DFT results

According to r2SCAN meta-GGA, an O atom (bonded to 2 Ga and 2 Zn; 3.86 Å from the defect) at interstitial H (charge +1; as a hydroxyl; nearest metals Zn at 2.5 Å, Ga at 2.5 Å, Zn at 2.6 Å, Zn at 2.9 Å and Zn at 3.1 Å) in amorphous gallium zinc oxide with an atomic Ga:Zn ratio of 1:2 (remark: not checked against measurements; a learned potential made the glass; without the cell's charged background, about 0.2 eV higher per unit of positive charge; with the core hole its sign may differ) has an O 1s XPS binding energy shift (initial-state approximation) referenced to the mean of all O sites in the defect-free film of 0.40 eV and a defect-induced initial-state shift in the O 1s binding energy of the same atom of 0.29 eV.

At the HSE06 hybrid DFT level, the (V(C)–S(C)) defect complex in 4H-silicon carbide (global-minimum configuration found for each charge state) (remark: not checked against measurements) shows a (+1/+2) thermodynamic transition level above the valence band edge of 1.59 eV, a ∂(ε(+2/+1) − E_VBM)/∂P of -2 meV/GPa and a pressure coefficient of the energy separation from the (+2/+1) level up to the CBM of 5 meV/GPa.

At the LAK on r²SCAN geometries level, a Zn atom (bonded to 4 O at 1.93 to 2.06 Å) in amorphous indium zinc oxide with an atomic In:Zn ratio of 1:2 (quenched, defect-free, sample ID 3) (remark: such values missed their lab check; a learned potential made the glass) shows a ⁶⁷Zn C_Q of -14.7 MHz.

At the rev-vdW-DF2 level, Ir(CH2CHCH2)(CO)3* + H* -> Ir(CO)3* + CH3CHCH2* on Ir (100) (remark: this method missed its lab check; only an estimate, as no saddle converged) shows an E_TS − E_IS, with the reactants adsorbed separately as the initial state of 0.73 eV.

At the PBEsol on rescaled r²SCAN geometries level, a freestanding 0.36 nm (101) film of Al3Ru2 (space group I4/mmm, tetragonal) ([010] transport at 300 K, 6-atomic-layer slab with two Al-terminated surfaces, each cleaved 0.58 Å above the underlying Al layer) (remark: not checked against measurements; partly reconstructed from the ideal cut) shows a ballistic conductance per width G/W at -0.2 eV relative to the Fermi level of 3.53 G₀/nm, a ballistic conductance per width G/W at -0.1 eV relative to the Fermi level of 3.34 G₀/nm, a ballistic conductance per width G/W at +0.1 eV relative to the Fermi level of 2.75 G₀/nm and a ballistic conductance per width G/W at +0.2 eV relative to the Fermi level of 2.64 G₀/nm.

According to DD-r²SCAN, C on Si's site next to C on Si's site in diamond cubic Si (space group Fd-3m) (net spin 1 μB at charge -1 and 0 μB at charge -2) (remark: the pair isn't bound at some charges) has a ΔQ (-1/-2) of 0.88 amu^½ Å and a largest shift in atomic position between the relaxed -1 and -2 charge states of 0.11 Å.

At the ωB97M-V/SMD//B3LYP-D4 level, the aqueous cleavage of the Si-O bond of Si(OH)F2-OSiH3 (a cluster model of SiO2) by HF (2 further explicit waters, etchant at 1 mol/L, associative path) (remark: this method missed its lab check) shows a relative Gibbs energy of the pre-reactive complex (25 °C, separated reactants as zero) of 19.7 kJ/mol, a Gibbs free energy of the first transition state (Si-F bond formation and H transfer) relative to the separated reactants at 25 °C of 35.4 kJ/mol, a ΔG of the first intermediate (adduct) vs. separated reactants at 25 °C of 17.8 kJ/mol, a ΔG of the second intermediate vs. separated reactants (adduct, 25 °C) of 26.5 kJ/mol, a ΔG(TS3, Si–O cleavage) vs. separated reactants at 25 °C of 31.8 kJ/mol and a Gibbs energy ΔG of the post-reactive complex relative to the reactants at infinite separation (25 °C) of 28.5 kJ/mol.

At the r²SCAN+rVV10 level, the reaction La-O + H2O → La-OH + H-O of one molecule with one La-O bond in amorphous-phase La2O3 (at one 2.45 Å bond picked for a low transition state, with the attacked La bonded to 6 O, and the leaving O to 4 La at angles of 91°, 102° and 152° to the bond, at the transition state) (remark: a learned potential made the glass; other bonds change too; the attacked bond doesn't fully break) shows an imaginary-mode wavenumber with the rest of the host held rigid of 287 cm⁻¹, a distance between the attacked La and the leaving O of 2.58 Å, a distance between the attacked La and the O of the molecule of 2.77 Å, a distance between the attacking molecule's oxygen and the transferring hydrogen of 1.14 Å and an O(leaving)–H(transferred) distance of 1.31 Å.

At the harmonic transition-state theory on rev-vdW-DF2 level, the surface reaction Si3H8* → SiH3SiH2SiH2* + H* on the (110) face of CsCl-type RuSi with mixed Ru–Si termination and 2.1 preadsorbed C(CH2)3 per nm² (0.97 nm² cell, tmm: trimethylenemethane) (remark: this method missed its lab check on clean surfaces' barriers) shows a common logarithm of the reaction probability per surface collision from the gas phase at 300 °C, layer blocking not included of 0.0.

At the r2SCAN meta-GGA level, an O atom (bonded to 1 In, 1 Ga and 2 Zn; 2.74 Å from the defect) at an O vacancy (charge 0; the missing O was bonded to 2 In, 1 Ga and 1 Zn; nearest metals Zn at 1.5 Å, Ga at 1.6 Å, In at 2.7 Å, In at 2.7 Å and Zn at 3.2 Å) in a-InGaZnO (In:Ga:Zn = 2:1:2) (remark: not checked against measurements; a learned potential made the glass; with the core hole its sign may differ) shows an O 1s XPS binding energy shift (initial-state approximation) referenced to the mean of all O sites in the defect-free film of -0.11 eV and a defect-induced initial-state shift in the O 1s binding energy of the same atom of -0.18 eV.

At the r²SCAN on HSE06 geometries level, the Ti(Ga) defect in GaP (gallium phosphide) (charge 0, spin 1/2, about D2 symmetry, nucleus: P with 3 Ga at 2.35 to 2.37 Å and 1 Ti at 2.42 Å, 2.42 Å from the atom with the most spin, mean of 4 alike) shows a spin-up minus spin-down electron count in the atom's Voronoi cell of -0.001 electrons.

At the r2SCAN meta-GGA level, Ga substituting for Al at the Σ7 (321)[-111] symmetric tilt grain boundary in fcc Al (one Ga atom per 0.30 nm² of boundary, pulled along its normal at 0 K with the lateral lattice held, 52-site bicrystal 4.9 Å across at its narrowest with boundaries 14 Å apart, strain counted from the clean bicrystal's length) (remark: a rearranged structure's, as its atoms slid first) shows a distance between the Al-Ga neighbours that the load stretches most (at the highest stress) of 4.53 Å, a maximum cavity radius at peak stress, measured to the closest nucleus of 2.6 Å and a peak sideways sliding between neighbouring atoms at σ_max of 1.7 Å.